First-principles data

crystal; symmetry; system; functional; remark; result
amorphous gallium-zinc oxide (1:1 Ga:Zn); -; "H atom (of a hydroxyl; nearest O at 0.968 and 2.36 Å; its O has Ga at 1.83 Å (which has 4 O), Ga at 2.04 Å (5 O)) at an O vacancy holding two H (charge +2; as one H on metal and a hydroxyl; the missing O was bonded to 2 Ga and 1 Zn; nearest metals Ga at 1.7 Å, Ga at 1.9 Å, Zn at 2.3 Å, Zn at 2.7 Å and Ga at 3.4 Å)"; DFT-r2SCAN; "such values missed their lab check, which had only other elements; a learned potential made the glass"; "quadrupole coupling C_Q of ²H 0.289 MHz; field-gradient asymmetry η 0.08"
w-aluminum nitride; -; pair made of a Si dopant on an Al site and a vacant N site (Si_Al–Vac_N), charge -3, spin 1/2, about Cs symmetry, nucleus: Al with 4 N at 1.83 to 2.03 Å, 2.77 Å from the atom with the most spin; DD-PBE0 on HSE06 geometries; the isotropic part lacks core polarization; "isotropic ²⁷Al hyperfine coupling a -5.55 MHz; axial ²⁷Al hyperfine coupling b (A∥ = a + 2b) 0.17 MHz"
monoclinic hafnium oxide; P2₁/c, no. 14; pair made of a Mg dopant on a Hf site and a vacant O site (Mg_Hf–Vac_O), on the O site with 4 Hf neighbours at a mean 2.20 Å, net spin 1 μB at charge -1 and 0 μB at charge -2, in a metastable form at charge -1; DFT-r2SCAN; such energies were too low in their lab check; "vertical emission energy if radiative (electron capture at charge -1) 0.09 eV; vertical photoionization energy (electron release from charge -2) 1.96 eV"
polar orthorhombic (Pca21) ZrO₂ with Be on 3.12% of the cation sites and compensating vacancies on 1.56% of the O sites; -; clamped to the polar phase's (111) plane at +2% biaxial strain, in its own lowest orientation, one quasi-random Zr31BeO63 cell; HSE06 on r²SCAN+rVV10 geometries; not checked against measurements; "highest filled level relative to the polar Pca21 film's (aligned at the anions) 0.00 eV; lowest empty level relative to the polar Pca21 film's (aligned at the anions) 0.00 eV"
molybdenum (Mo); Im-3m, no. 229; freestanding 2.9 nm thick membrane with (110) surface orientation, made, 13 atomic layers, with 7.1 F atoms/nm² adsorbed in an ordered layer on the top face, 300 K, current along [1-1-1]; DFT-r2SCAN; not checked against measurements; "ballistic conductance per width 39.0 G₀/nm; ballistic conductance per cross-sectional area 1.04 ×10¹⁵ S/m²; ratio to the bulk's ballistic conductance per area 0.867; ratio to the bulk's conductivity (at the same constant relaxation time) 0.684; ratio to the clean film's ballistic conductance (along the same crystal direction) 0.842"
As vacancy close to the In₀.₅Ga₀.₅As(110)/Al₂O₃ interface; -; 0.6 Å into the In0.5Ga0.5As from interface 1, the upper (110) face of In0.5Ga0.5As against Al2O3, at a site bonded to 1 Al + 2 Ga + 1 In, Fermi level at the VBM of In0.5Ga0.5As, against grey As; DFT-HSE06; "one site in one model; not checked against measurements"; "formation energy (charge +3) 0.98 eV; formation energy (charge +2) 0.92 eV; formation energy (charge +1) 0.48 eV; formation energy (charge 0) 1.01 eV"
zincblende gallium arsenide; F-43m, no. 216; Bi dopant on a Ga site (Bi_Ga), net spin 0 μB at charge +2 and 1 μB at charge +1; DFT-HSE06; "from an extrapolated curve; such barriers missed their lab check, and real ones can be far lower"; classical capture barrier from the configuration-coordinate curves (electron capture at charge +2) 1.30 eV
3C-SiC; F-43m; Mg on Si's site, net spin 2 μB at charge 0 and 1 μB at charge -1; HISS; such values missed their lab check; "relaxation energy (charge 0, from the geometry of charge -1) 0.42 eV; Huang Rhys factor (charge 0, from the geometry of charge -1) 6.0; effective phonon energy (charge 0, along the 0/-1 configuration coordinate) 64 meV; relaxation energy (charge -1, from the geometry of charge 0) 0.46 eV; Huang Rhys factor (charge -1, from the geometry of charge 0) 6.2; effective phonon energy (charge -1, along the 0/-1 configuration coordinate) 69 meV"
ordered Hf₀.₅Zr₀.₅O₂; P2₁, no. 4; Pt dopant on a Hf site (Pt_Hf), an ordered alloy; DD-RSH-CAM; -; emission width at 300 K (hole capture at charge -1) 0.78 eV
hydrolysis of the Si–C bond of Si(OH)₃-CH₃ (a low-k organosilicate cluster model) in aqueous solution; -; no further explicit waters, etchant at 1 mol/L, direct path with no adduct; B3LYP-D4/C-PCM; this method missed its lab check; Gibbs energy rise at 25 °C (between the two points that set ωB97M-V's barrier) 227.7 kJ/mol
missing Si atom close to the Si₂N₂O/Si(001) heterointerface; -; 3.5 Å into the Si from interface 1, at a site bonded to 4 Si; DFT-r2SCAN; "one site in one model; shallow levels aren't counted; a nearby site is lower; a lower state of another sort isn't counted; a broken-symmetry spin state"; "stable charge with the Fermi level at the VBM of Si 0.00 e; stable charge with the Fermi level at the CBM of Si -1 e"
am-Ga₂O₃; -; Ga atom (bonded to 5 O at 1.90 to 2.02 Å), defect-free, quenched sample 7; DFT-r2SCAN; "such values missed their lab check; a learned potential made the glass"; "quadrupole coupling C_Q of ⁷¹Ga 13.3 MHz; field-gradient asymmetry η 0.30"
amorphous In-Ga oxide (In:Ga = 3:1); -; "13 O atoms (those within 4 Å of the defect) at an O vacancy (charge +2; the missing O was bonded to 3 In and 1 Ga; nearest metals In at 1.9 Å, In at 2.2 Å, Ga at 2.4 Å, In at 2.6 Å and In at 3.3 Å)"; DFT-r2SCAN; "not checked against measurements; a learned potential made the glass; without the cell's charged background, about 0.2 eV higher per unit of positive charge"; mean initial-state O 1s binding-energy shift (relative to the same atoms without the defect) 0.48 eV
reaction Al(N(CH3)2)2Cl* → Al(N(CH3)2)Cl* + N(CH3)2* on Al/Cu-terminated η2-CuAl(001) (axes b < c < a); -; -; harmonic transition-state theory on rev-vdW-DF2; "this method missed its lab check on barriers; the barrier may be too low, as DFT didn't follow the whole path"; "log10 of the forward rate constant in s⁻¹ (200 °C) 2.6; log10 of the forward rate constant in s⁻¹ (300 °C) 4.5; log10 of the forward rate constant in s⁻¹ (400 °C) 5.9; log10 of the backward rate constant in s⁻¹ (300 °C, per site at unit coverages) 6.8; log10 of the reaction probability per collision from the gas (300 °C) 0.0"
ordered Mg₀.₇₅Cd₀.₂₅Te; P-43m, no. 215; P interstitial defect (Pᵢ), an ordered alloy; DD-RSH-CAM; "a lower state may be missing; the guest may have taken a host atom's site; spin-orbit coupling matters here, and is left out; this method missed its lab check"; "transition level above valence band (+3/+1) 0.55 eV; transition level below conduction band (+3/+1) 2.81 eV"
amorphous gallium-zinc oxide (2:1 Ga:Zn); -; "Ga atom (neighbours O at 1.82, 1.82, 1.84 and 1.97 Å; nearest metal Zn at 3.06 Å; 5.07 Å from the defect) at an O vacancy holding one H (charge 0; as H on metal; the missing O was bonded to 2 Ga and 1 Zn; nearest metals Ga at 1.8 Å, Zn at 2.0 Å, Ga at 2.4 Å, Ga at 2.6 Å and Zn at 3.2 Å)"; DFT-r2SCAN; "not checked against measurements; a learned potential made the glass; it may ionize in a larger cell; this method's Ga and In couplings were 30 to 70% too small in two measured radicals; the isotropic part lacks core polarization; this form is never the stable one in HSE06"; "isotropic ⁶⁹Ga hyperfine coupling 127 MHz; principal ⁶⁹Ga hyperfine value (smallest in size) 124 MHz; principal ⁶⁹Ga hyperfine value (middle in size) 124 MHz; principal ⁶⁹Ga hyperfine value (largest in size) 133 MHz"
ordered Si₀.₅Ge₀.₅; F-43m, no. 216; Si recoil, bonded to 4 Ge, 144-atom cell at 0 K, kicked along [-1 0.15 0.55], 46° from pointing at a bonded neighbour, on a line that passes 1.1 Å from the Ge atom 4.5 Å ahead, one trajectory after a recoil of 29.7 eV; r²SCAN molecular dynamics; -; "distance of the struck atom from its site (at 37.41 fs) 3.34 Å; distance of the struck atom from its site (at 56.52 fs) 3.35 Å; distance of the struck atom from its site (at 82.46 fs) 3.16 Å; distance of the struck atom from its site (at 125.42 fs) 2.48 Å; distance of the struck atom from its site (at 185.04 fs) 2.33 Å; distance of the struck atom from its site (at 279.22 fs) 2.03 Å"
bixbyite indium oxide; Ia-3, no. 206; pair made of a W dopant on an In site and an O interstitial (W_In–Oᵢ), in its lowest form at each charge; DD-r²SCAN; not checked against measurements; "lowest principal value of the elastic dipole (positive if it expands the crystal) (charge +3, Fermi level at the valence band top) 4.6 eV; middle principal value of the elastic dipole (positive if it expands the crystal) (charge +3, Fermi level at the valence band top) 8.4 eV; highest principal value of the elastic dipole (positive if it expands the crystal) (charge +3, Fermi level at the valence band top) 11.2 eV"
As₂Se₃ in non-crystalline form; -; reaction As-As + HCl → As-Cl + H-As of one molecule with one As-As bond, at one 2.55 Å bond picked for a low transition state, with the attacked As bonded to 2 Se and 1 As, and the leaving As to 1 Se and 2 As at angles of 85° and 101° to the bond; rev-vdW-DF2 on r²SCAN+rVV10 geometries; "not checked against measurements; a learned potential made the glass"; energy of the molecule beside the bond before it reacts (relative to the free gas and the empty glass) -0.49 eV
Si(100)-(2×1), with one NH2 and one H on each dimer, and every NH2 on the same side of the row; -; "Si atom (in ClH2Si; bonded to 2 H and Cl, and to N of the surface) of the adsorbed product of the step N-H* + SiH2Cl2 → N-SiH2Cl* + HCl, coverage 0.85 per nm²"; r²SCAN ΔSCF on r²SCAN+rVV10 geometries; "not checked against measurements; the product may have lower forms"; "core-level Si 2p3/2 binding-energy shift (relative to Si bonded to 2 H and 2 Cl in gaseous SiH2Cl2) -2.87 eV; initial-state part of the Si 2p3/2 shift (relative to Si bonded to 2 H and 2 Cl in gaseous SiH2Cl2) -1.24 eV; final-state (screening) part of the Si 2p3/2 shift (relative to Si bonded to 2 H and 2 Cl in gaseous SiH2Cl2) -1.63 eV"
Si dangling bond (backed by three Si) with added CH3 near the interface of SiO2 on Si0.75Ge0.25(001) strained to Si; -; 0.8 Å into the Si0.75Ge0.25 from interface 2; DFT-HSE06; "one site in one model; the site was built around H, so may be tight; a lower structure may be missing; its depth differs with its charge; not checked against measurements"; "binding energy (positive if bound) relative to a free CH3 radical (charge 0 before and after) 2.34 eV; binding energy (positive if bound) relative to a free CH3 radical (Fermi level at the VBM of Si0.75Ge0.25) 2.34 eV; binding energy (positive if bound) relative to a free CH3 radical (Fermi level at mid-gap of Si0.75Ge0.25) 2.34 eV; binding energy (positive if bound) relative to a free CH3 radical (Fermi level at the CBM of Si0.75Ge0.25) 2.11 eV"
In-Ga-Zn oxide (amorphous, 3:1:1 metal atomic ratio); -; "O atom (bonded to 1 In and 3 Zn; 2.77 Å from the defect) at an O vacancy with one H 2.1 Å away (charge -1; as H on metal; the missing O was bonded to 1 In and 3 Zn; the metals nearest to the vacant site are Zn at 1.6 Å, Zn at 1.9 Å, In at 2.0 Å, Zn at 2.7 Å and Zn at 3.3 Å)"; DFT-r2SCAN; "not checked against measurements; a learned potential made the glass; it may ionize in a larger cell; metals trap two of the electrons, and in HSE06 such forms are almost never as stable as charge +1; without the cell's charged background, about 0.2 eV higher per unit of positive charge; with the core hole its sign may differ"; "initial-state O 1s binding-energy shift (relative to its element's mean in the defect-free film) -0.08 eV; initial-state O 1s binding-energy shift (relative to the same atom without the defect) 0.10 eV"
Al vacancy near the interface of Si₃N₄ on polar Al₀.₂₅Ga₀.₇₅N surfaces; -; 5.8 Å into the Al0.25Ga0.75N from interface 1, the metal face, (0001), of Al0.25Ga0.75N against Si3N4, at a site bonded to 4 N; DFT-HSE06; "one site in one model; a metastable level; the defect moves or rebonds away from this site; this method missed its lab check"; "transition level above valence band of Al0.25Ga0.75N (+3/+2) 1.26 eV; transition level below conduction band of Al0.25Ga0.75N (+3/+2) 2.46 eV; transition level above valence band of amorphous Si3N4 (+3/+2) 0.44 eV; transition level below conduction band of amorphous Si3N4 (+3/+2) 4.01 eV"
ScF₃(100) at its fivefold site; -; "ligand transfer F* + AlCl(CH3)2 → Cl* + AlF(CH3)2, which hands Cl to a top Sc atom (originally bonded to 5 F; already with 2 Cl in place of as many F), 1.62 nm² cell"; HSE06-D3(BJ)//r²SCAN+rVV10; not checked against measurements; adsorption energy before reaction (negative if bound) -2.28 eV